## Rb<sub>3</sub>Ce<sub>3</sub>CrSe<sub>8</sub> (R-3m)
r2SCAN+rVV10 results
average Rb Bader charge: 0.80 e
average Ce Bader charge: 1.84 e
average Cr Bader charge: 1.31 e
average Se Bader charge: -1.16 e

## BaN<sub>2</sub> (I4/mmm)
r²SCAN results
imaginary part of the interband dielectric function at 3 eV: 0.77
imaginary part of the interband dielectric function at 5 eV: 1.3